Computed values

| compound | case | method | remark | segregation energy from its most stable site in bulk Ir (negative if bound) (most stable site) [eV] |
|---|---|---|---|---|
| Mn at the Σ5 (210)[001] symmetric tilt grain boundary in fcc Ir | 1.21 solute atoms per nm² | RPBE | the same calculation in r2SCAN missed its lab check; the functionals disagree on the sign | 0.01 |